DFT results

NaCoZrSe3 in P21/m
functional: r2SCAN
Vzz at the Na nucleus: 0.55 ×10²¹ V/m²
EFG asymmetry parameter η at the Na site: 0.04
unsigned quadrupole coupling constant (QCC) of Na: 1.38 MHz
highest pure quadrupole resonance frequency of sodium: 0.688 MHz
Vzz at the Co nucleus: 2.42 ×10²¹ V/m²
EFG asymmetry parameter η at the Co site: 0.06

Pm(CN2)Cl in P21/m
functional: r²SCAN shifted to the HSE06 gap
n(0): 2.09
ε∞: 4.39
n(589 nm): 2.15
long-wavelength birefringence: 0.446
optical anisotropy Δn (589 nm): 0.495
Abbe's number: 28

SnNiThH2 in P6_3/mmc
functional: r2SCAN
formation enthalpy: -0.59 eV atom⁻¹

HfCoNiAl in F-43m
functional: r2SCAN
D(EF) with spin-orbit interaction: 0.21 per eV per atom
atomisation energy per atom including spin-orbit effects: 5.30 eV atom⁻¹